| crystal | method | remark | bulk static dielectric constant of the film material along the film normal | high-frequency relative permittivity ε∞ of the film's bulk crystal along the interface normal |
|---|---|---|---|---|
| CaZrO3(100) on FeCo(110) | r2SCAN+rVV10 | this method missed its lab check | 28.4 | 4.32 |